Simulation summary

[MACE-MPA-0 (machine-learned potential)] BaTiO2S (P4/mmm): second-order elastic constant C44 = 51.17 GPa, Poisson's ratio (Voigt–Reuss–Hill average) = 0.267, longitudinal sound speed in the polycrystalline material = 6.216 km s⁻¹, shear sound speed (polycrystalline) = 3.503 km s⁻¹, Debye temperature from elastic wave velocities = 456.6 K
[SevenNet-0 (machine-learned potential)] Zr2NO (R-3m): second-order elastic constant C44 = 58.12 GPa, Poisson's ratio (Voigt–Reuss–Hill average) = 0.390, longitudinal sound speed in the polycrystalline material = 6.095 km s⁻¹, shear sound speed (polycrystalline) = 2.592 km s⁻¹, Debye temperature from elastic wave velocities = 378.2 K
[PBE] Mo: second-order elastic constant C44 = 102.4 GPa [experimental value: C44 = 109 GPa (bcc, single crystal, 300 K)]
[rVV10] PbSb2S2Te2 (R-3m): second-order elastic constant C44 = 23.03 GPa, Poisson's ratio (Voigt–Reuss–Hill average) = 0.261